DFT results

Q: What does r2SCAN meta-GGA give for ZrSnO4 (P2/c)?
A: The formation energy is -2.8 eV per atom.